{"formula": "InGaZnO₄", "sg": "P2/m, No. 10", "case": "oxygen–zinc divacancy (V_{O}–V_{Zn}), with its cations ordered, in its lowest form at each charge", "xc": "HSE06", "remark": "the supercell may bias an open shell's anisotropy; not checked against measurements", "dE_f/dε_∥ ((001) biaxial strain, tension positive, charge state +1, EF = E_VBM) [meV/%]": -109, "linear coefficient of E_f(ε) for uniaxial stress in the [100] direction, ε > 0 in tension, charge state +1, εF at the VBM [meV/%]": -77}
{"formula": "amorphous phase of In-Ga-Zn-O with 2:1:2 cation stoichiometry", "case": "O atom (bonded to 1 In, 1 Ga and 1 Zn at 1.86 to 2.11 Å), defect-free, quenched sample 4", "xc": "LAK on r2SCAN geometries", "remark": "such values missed their lab check; a learned potential made the glass", "¹⁷O C_Q [MHz]": 4.49}